r2SCAN gives NbRuCoGa (F-43m, No. 216) a ΘD (elastic) of 395.5 K. PBEsol gives Rh2Pt7 (Fmmm) (on the lattice of Co2Pt7) a ΘD (elastic) of 317.8 K. r2SCAN gives Sr2CaCoS6 (P21/c) (on the lattice of Sr2CaIrS6) a ΘD (elastic) of 303.9 K. PBEsol predicts that Ta2Nb7 (C2/m) (at 2 GPa) has a ΘD (elastic) of 252.6 K. PBEsol predicts that ZnZrN2 (I41/amd, No. 141) has a ΘD (elastic) of 522.2 K. HSE06 gives Ca2SnN2 (C2/m) a ΘD (elastic) of 451.7 K. PBEsol predicts that V10Cr (C2/m, No. 12) has a ΘD (elastic) of 325.2 K. PBEsol gives MoIrNi (P21/m, No. 11) a ΘD (elastic) of 417.4 K. PET-OMat-S (machine-learned potential) gives PuIn2 (Cmmm, No. 65) (remark: not the ground state) a ΘD (elastic) of 173.9 K. PBEsol predicts that Sc2BiSe (Pmmn, No. 59) has a ΘD (elastic) of 284.6 K. PBEsol gives Cu3TaS3Te (R3m, No. 160) a ΘD (elastic) of 260.7 K. PBEsol gives Cs2PdO2 (Immm, No. 71) a ΘD (elastic) of 235.4 K.